Q: What does SCAN give for Be2Pb2BiSb3 (C2, No. 5)?
A: The N(E) within ~0.2 eV of E_F is 0.141 states/eV per atom.

Q: What does MACE-MPA-0 (machine-learned potential) give for Hf2V2CN2 (Imm2)?
A: The frequency of the lowest Γ-point optical mode (negative values denote imaginary frequencies) is 119.2 cm⁻¹.